## CuAg2Co (Pmm2), point defect Fe_{Cu}, 1 of 8 replaced
DFT-PBEsol results
DOS within ~0.4 eV of E_F: 0.844 states/eV per atom
spin polarization near the Fermi level: -63.28 %
M_tot per cell: 15.95 μB
largest atomic spin magnetic moment: 2.907 μB

## PtTi6Te2 (P-62m), point defect Pt_{Te} (q = 0), 27-atom host supercell
DFT-PBEsol results
DOS within ~0.4 eV of E_F: 0.977 states/eV per atom

## monoclinic trisodium hexafluoroaluminate, point defect V_{F} (q = 0) (site 1 of 3), 40-atom host supercell
DFT-r2SCAN results
M_tot per cell: 1 μB
largest atomic spin magnetic moment: 0.057 μB

## AgCdTi4 (Pmmn)
DFT (LDA) results
remark: doubtful: it includes the strain energy of another functional's geometry
E_form: -0.08 eV per atom